{"formula": "La2TeI2", "sg": "R-3m, No. 166", "xc": "r²SCAN+rVV10", "enthalpy of formation [eV/atom]": -1.73}
{"formula": "K4Na5Lu9O18", "sg": "C2/m, No. 12", "xc": "PBEsol", "volume [Å³/atom]": 14.0}
{"formula": "as-grown Ge:Ga (Ga concentration 10^20.22 cm⁻³, growth at 800 °C)", "xc": "r²SCAN", "remark": "an upper limit", "log₁₀ of the concentration of compensating charges in cm⁻³": 12}
{"formula": "Zr2CuGe4", "sg": "Cmcm", "xc": "r2SCAN", "volume [Å³/atom]": 17.2}
{"formula": "BaRe2Si2", "sg": "I4/mmm, No. 139", "xc": "r2SCAN", "enthalpy of formation [eV/atom]": -0.17}
{"formula": "ScAlTeO6", "sg": "P312, No. 149", "xc": "LDA", "volume [Å³/atom]": 10.5}
{"formula": "ErGa2Al2", "sg": "I4/mmm, No. 139", "case": "interstitial H", "xc": "r2SCAN", "remark": "4f moments left out", "binding energy of a single interstitial H atom [eV]": -0.47, "volume occupied by a single inserted H atom [Å^3]": 2.7, "M_tot(host cell + one H atom) − M_tot(host cell) [μ_B]": 0.00}
{"formula": "Pb3Bi", "sg": "Pm-3m, No. 221", "xc": "r²SCAN+rVV10", "enthalpy of formation [eV/atom]": 0.02}
{"formula": "SrNiSn3", "sg": "I4mm, No. 107", "case": "(100)-oriented surface, ISPIN = 1", "xc": "PBE", "surface energy σ [J m-2]": 0.56}
{"formula": "CdBr", "sg": "I4/mmm, No. 139", "xc": "r2SCAN", "clamped-ion permittivity ε_∞ computed with the r2SCAN functional": 5.62}
{"formula": "BaAl4", "sg": "I4/mmm, No. 139", "xc": "r²SCAN+rVV10", "calculated bandgap energy [eV]": 0.00}
{"formula": "Li2CuI3", "sg": "Imm2, No. 44", "xc": "HSE06", "calculated bandgap energy [eV]": 4.02}
{"formula": "BaSnI4", "sg": "C2/m", "xc": "HSE06+D3", "calculated smallest direct band-gap energy E_g,dir [eV]": 2.91, "calculated density [g/cm³]": 4.85, "energy above the lowest-energy combination of other phases [meV per atom]": 75}
{"formula": "Ag2ZnIBr3", "sg": "R-3m, No. 166", "xc": "r²SCAN+rVV10", "volume [Å³/atom]": 27.5}
{"formula": "model 525789 of the silicon (001) surface with an extra 1 O, 1 Si and 1 H", "xc": "r2SCAN", "E − E_start [eV]": -2.17}
{"formula": "Li2MgIr", "sg": "F-43m, No. 216", "case": "(110)-oriented surface", "xc": "r2SCAN", "work function [eV]": 3.70}